[LDA] TiSnPtS6 (R3), -1.2% biaxial strain in the (0001) plane: strain energy = 2.487 meV atom⁻¹, mean biaxial stress (tension positive) = -1.649 GPa
[PET-OMat-S (machine-learned potential)] Ti4Co3Cu (Pmmm), +3% shear strain between [100] and [010]: strain energy = 2.347 meV atom⁻¹, stress in shear = 1.857 GPa